Computed values

HfO2 (amorphous, bare surface), reaction Ru(dmbd)(CO)3 → RuC9H10O3* (in which its C bonds to the surface's O; Ru(dmbd)(CO)3 = tricarbonyl(2,3-dimethylbutadiene)ruthenium), 1.19 nm² periodic slab model by ωB97M-V//r²SCAN+rVV10 (remark: r2SCAN+rVV10 missed its lab check on barriers; one patch of a glass that a learned potential made) -> activation barrier (from the adsorbed state) 0.72 eV, transition-state energy (relative to the separated reactants) -0.64 eV